{"formula": "monoclinic ZrMo2O8", "sg": "C2/m", "xc": "the Bethe-Salpeter equation (on r2SCAN's bands)", "S1 exciton binding energy (BSE) [eV]": 1.076, "exciton singlet–triplet splitting [meV]": 435.3, "oscillator strength f of the lowest-energy bright exciton, maximized over light polarization [per nm³]": 0.8, "first bright exciton's total oscillator strength [per nm³]": 0.26, "energy of the first non-dark singlet exciton relative to the lowest singlet [meV]": 0.000, "energy of the first bright exciton relative to the lowest singlet exciton [meV]": 118}
{"formula": "monoclinic GeNbCl6F2", "sg": "C2/m", "xc": "the Bethe-Salpeter equation (on r2SCAN's bands)", "S1 exciton binding energy (BSE) [eV]": 2.226, "energy of the first bright exciton relative to the lowest singlet exciton [meV]": 1583, "energy of the first non-dark singlet exciton relative to the lowest singlet [meV]": 1583, "exciton singlet–triplet splitting [meV]": 476.4}
{"formula": "Ca2InO(OH)3", "sg": "R3m", "case": "gap: G0W0", "xc": "the Bethe-Salpeter equation (on r2SCAN's bands)", "S1 exciton binding energy (BSE) [eV]": 0.436, "splitting between the lowest singlet exciton and the first bright exciton [meV]": 0.000, "energy of the first non-dark singlet exciton relative to the lowest singlet [meV]": 0.000, "first bright exciton's total oscillator strength [per nm³]": 4.94, "oscillator strength f of the lowest-energy bright exciton, maximized over light polarization [per nm³]": 7.4, "exciton singlet–triplet splitting [meV]": 215.1}
{"formula": "Ca5IBr4F5", "sg": "P4/n", "xc": "the Bethe-Salpeter equation (on r2SCAN's bands)", "S1 exciton binding energy (BSE) [eV]": 0.921, "energy of the first non-dark singlet exciton relative to the lowest singlet [meV]": 64, "exciton singlet–triplet splitting [meV]": 226.5}
{"formula": "monoclinic LiBiO2", "sg": "P21/c", "case": "gap: G0W0", "xc": "the Bethe-Salpeter equation (on r2SCAN's bands)", "S1 exciton binding energy (BSE) [eV]": 0.312, "energy of the first bright exciton relative to the lowest singlet exciton [meV]": 5, "energy of the first non-dark singlet exciton relative to the lowest singlet [meV]": 5, "first bright exciton's total oscillator strength [per nm³]": 1.35, "oscillator strength f of the lowest-energy bright exciton, maximized over light polarization [per nm³]": 4.1, "exciton singlet–triplet splitting [meV]": 106.1}
{"formula": "monoclinic NaTaSiO5", "sg": "C2/c", "xc": "the Bethe-Salpeter equation (on r2SCAN's bands)", "S1 exciton binding energy (BSE) [eV]": 1.140, "energy of the first bright exciton relative to the lowest singlet exciton [meV]": 126, "energy of the first non-dark singlet exciton relative to the lowest singlet [meV]": 126, "first bright exciton's total oscillator strength [per nm³]": 1.39, "oscillator strength f of the lowest-energy bright exciton, maximized over light polarization [per nm³]": 4.2, "exciton singlet–triplet splitting [meV]": 267.8}
{"formula": "hexagonal CeOCl2", "sg": "P63/mmc", "xc": "the Bethe-Salpeter equation (on r2SCAN's bands)", "S1 exciton binding energy (BSE) [eV]": 0.642, "exciton singlet–triplet splitting [meV]": 13.3, "oscillator strength f of the lowest-energy bright exciton, maximized over light polarization [per nm³]": 2.3, "first bright exciton's total oscillator strength [per nm³]": 1.55, "energy of the first non-dark singlet exciton relative to the lowest singlet [meV]": 79, "energy of the first bright exciton relative to the lowest singlet exciton [meV]": 79}
{"formula": "rhombohedral Ar2CrF10", "sg": "R-3m", "xc": "the Bethe-Salpeter equation (on r2SCAN's bands)", "S1 exciton binding energy (BSE) [eV]": 2.646, "energy of the first bright exciton relative to the lowest singlet exciton [meV]": 1296, "energy of the first non-dark singlet exciton relative to the lowest singlet [meV]": 544, "first bright exciton's total oscillator strength [per nm³]": 0.31, "oscillator strength f of the lowest-energy bright exciton, maximized over light polarization [per nm³]": 0.5, "exciton singlet–triplet splitting [meV]": 579.7}
{"formula": "rhombohedral K2Cu3O2I", "sg": "R-3m", "xc": "the Bethe-Salpeter equation (on r2SCAN's bands)", "S1 exciton binding energy (BSE) [eV]": 0.710, "energy of the first bright exciton relative to the lowest singlet exciton [meV]": 191, "energy of the first non-dark singlet exciton relative to the lowest singlet [meV]": 191, "first bright exciton's total oscillator strength [per nm³]": 1.74, "oscillator strength f of the lowest-energy bright exciton, maximized over light polarization [per nm³]": 2.6, "exciton singlet–triplet splitting [meV]": 288.1}
{"formula": "rhombohedral YCl3", "sg": "R-3c", "case": "gap: G0W0", "xc": "the Bethe-Salpeter equation (on r2SCAN's bands)", "S1 exciton binding energy (BSE) [eV]": 1.393, "energy of the first bright exciton relative to the lowest singlet exciton [meV]": 107, "energy of the first non-dark singlet exciton relative to the lowest singlet [meV]": 107, "first bright exciton's total oscillator strength [per nm³]": 1.13, "oscillator strength f of the lowest-energy bright exciton, maximized over light polarization [per nm³]": 3.4, "exciton singlet–triplet splitting [meV]": 203.5}
{"formula": "monoclinic Ca2Ti2SnO8", "sg": "C2/m", "case": "gap: G0W0", "xc": "the Bethe-Salpeter equation (on r2SCAN's bands)", "S1 exciton binding energy (BSE) [eV]": 1.298, "energy of the first bright exciton relative to the lowest singlet exciton [meV]": 151, "energy of the first non-dark singlet exciton relative to the lowest singlet [meV]": 19, "first bright exciton's total oscillator strength [per nm³]": 0.44, "oscillator strength f of the lowest-energy bright exciton, maximized over light polarization [per nm³]": 1.3, "exciton singlet–triplet splitting [meV]": 81.5}
{"formula": "triclinic C12H11BNF3", "sg": "P1", "xc": "the Bethe-Salpeter equation (on r2SCAN's bands)", "S1 exciton binding energy (BSE) [eV]": 1.071, "energy of the first bright exciton relative to the lowest singlet exciton [meV]": 0.000, "energy of the first non-dark singlet exciton relative to the lowest singlet [meV]": 0.000, "first bright exciton's total oscillator strength [per nm³]": 0.62, "oscillator strength f of the lowest-energy bright exciton, maximized over light polarization [per nm³]": 1.9, "exciton singlet–triplet splitting [meV]": 1566.0}
{"formula": "LiMoOBr2F3", "sg": "P-1", "xc": "the Bethe-Salpeter equation (on r2SCAN's bands)", "S1 exciton binding energy (BSE) [eV]": 1.710, "energy of the first bright exciton relative to the lowest singlet exciton [meV]": 266, "energy of the first non-dark singlet exciton relative to the lowest singlet [meV]": 6, "first bright exciton's total oscillator strength [per nm³]": 0.63, "oscillator strength f of the lowest-energy bright exciton, maximized over light polarization [per nm³]": 1.9, "exciton singlet–triplet splitting [meV]": 466.9}
{"formula": "monoclinic CsSbH", "sg": "C2/m", "xc": "the Bethe-Salpeter equation (on r2SCAN's bands)", "S1 exciton binding energy (BSE) [eV]": 0.923, "energy of the first bright exciton relative to the lowest singlet exciton [meV]": 588, "energy of the first non-dark singlet exciton relative to the lowest singlet [meV]": 0.000, "exciton singlet–triplet splitting [meV]": 374.7}
{"formula": "tetragonal CsZnSb", "sg": "I4/mmm", "xc": "the Bethe-Salpeter equation (on r2SCAN's bands)", "S1 exciton binding energy (BSE) [eV]": 0.785, "energy of the first non-dark singlet exciton relative to the lowest singlet [meV]": 785, "exciton singlet–triplet splitting [meV]": 58.3}
{"formula": "orthorhombic CsCl3", "sg": "Pnma", "xc": "the Bethe-Salpeter equation (on r2SCAN's bands)", "S1 exciton binding energy (BSE) [eV]": 2.635, "exciton singlet–triplet splitting [meV]": 679.6, "energy of the first non-dark singlet exciton relative to the lowest singlet [meV]": 1672, "energy of the first bright exciton relative to the lowest singlet exciton [meV]": 1672}
{"formula": "monoclinic B6O7N5H11", "sg": "P21", "xc": "the Bethe-Salpeter equation (on r2SCAN's bands)", "S1 exciton binding energy (BSE) [eV]": 1.640, "exciton singlet–triplet splitting [meV]": 301.8, "oscillator strength f of the lowest-energy bright exciton, maximized over light polarization [per nm³]": 23.0, "first bright exciton's total oscillator strength [per nm³]": 7.66, "energy of the first non-dark singlet exciton relative to the lowest singlet [meV]": 4, "energy of the first bright exciton relative to the lowest singlet exciton [meV]": 4}
{"formula": "trigonal BaBi2O6", "sg": "P-31m", "xc": "the Bethe-Salpeter equation (on r2SCAN's bands)", "S1 exciton binding energy (BSE) [eV]": 0.470, "exciton singlet–triplet splitting [meV]": 355.5, "oscillator strength f of the lowest-energy bright exciton, maximized over light polarization [per nm³]": 0.8, "first bright exciton's total oscillator strength [per nm³]": 0.51, "energy of the first non-dark singlet exciton relative to the lowest singlet [meV]": 55, "energy of the first bright exciton relative to the lowest singlet exciton [meV]": 55}
{"formula": "orthorhombic RbSnCl3", "sg": "Pnma", "case": "gap: G0W0", "xc": "the Bethe-Salpeter equation (on r2SCAN's bands)", "S1 exciton binding energy (BSE) [eV]": 0.686, "energy of the first bright exciton relative to the lowest singlet exciton [meV]": 0.000, "energy of the first non-dark singlet exciton relative to the lowest singlet [meV]": 0.000, "exciton singlet–triplet splitting [meV]": 804.3}
{"formula": "LiSbO2", "sg": "P21/c", "case": "gap: G0W0", "xc": "the Bethe-Salpeter equation (on r2SCAN's bands)", "S1 exciton binding energy (BSE) [eV]": 0.797, "energy of the first bright exciton relative to the lowest singlet exciton [meV]": 0.000, "energy of the first non-dark singlet exciton relative to the lowest singlet [meV]": 0.000, "first bright exciton's total oscillator strength [per nm³]": 3.12, "oscillator strength f of the lowest-energy bright exciton, maximized over light polarization [per nm³]": 9.3, "exciton singlet–triplet splitting [meV]": 569.0}
{"formula": "monoclinic TlGa3Al4I16", "sg": "P2", "case": "gap: HSE06", "xc": "the Bethe-Salpeter equation (on r2SCAN's bands)", "S1 exciton binding energy (BSE) [eV]": 0.622, "energy of the first bright exciton relative to the lowest singlet exciton [meV]": 24, "energy of the first non-dark singlet exciton relative to the lowest singlet [meV]": 23, "first bright exciton's total oscillator strength [per nm³]": 0.28, "oscillator strength f of the lowest-energy bright exciton, maximized over light polarization [per nm³]": 0.8, "exciton singlet–triplet splitting [meV]": 608.4}
{"formula": "orthorhombic Mg2GeS4", "sg": "Pnma", "case": "gap: G0W0", "xc": "the Bethe-Salpeter equation (on r2SCAN's bands)", "S1 exciton binding energy (BSE) [eV]": 0.412, "energy of the first bright exciton relative to the lowest singlet exciton [meV]": 301, "energy of the first non-dark singlet exciton relative to the lowest singlet [meV]": 205, "exciton singlet–triplet splitting [meV]": 182.9}
{"formula": "triclinic As3Cl7", "sg": "P-1", "xc": "the Bethe-Salpeter equation (on r2SCAN's bands)", "S1 exciton binding energy (BSE) [eV]": 1.759, "energy of the first non-dark singlet exciton relative to the lowest singlet [meV]": 429, "exciton singlet–triplet splitting [meV]": 1407.6}
{"formula": "orthorhombic ZnSe2O5", "sg": "Pbcn", "xc": "the Bethe-Salpeter equation (on r2SCAN's bands)", "S1 exciton binding energy (BSE) [eV]": 0.734, "energy of the first bright exciton relative to the lowest singlet exciton [meV]": 97, "energy of the first non-dark singlet exciton relative to the lowest singlet [meV]": 97, "first bright exciton's total oscillator strength [per nm³]": 1.59, "oscillator strength f of the lowest-energy bright exciton, maximized over light polarization [per nm³]": 4.8, "exciton singlet–triplet splitting [meV]": 351.6}